Simulation summary

A15 trimolybdenum silicide (-4.5% [001] uniaxial strain) was studied in r2SCAN, where its strain-induced change in total energy equals 46.49 meV/atom and its uniaxial stress σ (positive in tension) equals -23.41 GPa.